Computed values

At the DFT (r2SCAN) level, LaRh2B2C [I4/mmm] (r2SCAN structure) shows an average carrier speed at the Fermi level of 5.87 ×10⁵ m/s. According to a collision-limit estimate on PBE0-D3(BJ), the gas-phase reaction GeFCl3 → GeFCl2 + Cl (remark: not checked against measurements) has an upper limit of log10 k∞ (k∞ in s⁻¹) at 200 °C of -23.2, an upper limit of log10 k∞ (k∞ in s⁻¹) at 300 °C of -16.1 and an upper limit of log10 k∞ (k∞ in s⁻¹) at 400 °C of -11.1. According to r²SCAN+rVV10, one Nb atom on free-standing monolayer 1H-MoS2 with a vacancy of one Mo and all its six S neighbours (at the transition state for passing through) has a sheet deformation energy of 1.19 eV. At the LC-ωPBE-D3(BJ)/SMD//B3LYP-D4 level, the aqueous etch step in which HF breaks the Si-N bond of SiF2-NH in silicon nitride modeled as the ring cluster SiF2NH(SiH2NH)2 (3 further explicit waters, etchant at 1 mol/L, associative path) (remark: this method missed its lab check; the change with temperature is unreliable; ωB97M-V's Si-N barriers are far below those from measured etch rates) shows a log10(k_Eyring/s⁻¹) per bond at 80 °C with 1 mol/L etchant of 3.5.